- IrAl (Pm-3m), slip by 1/2[1-11] on (110), under 2% tensile biaxial strain in the plane: RPBE on r2SCAN geometries (remark: not checked against measurements) fault energy after the whole slip (relaxed only along the normal) 1401 mJ/m²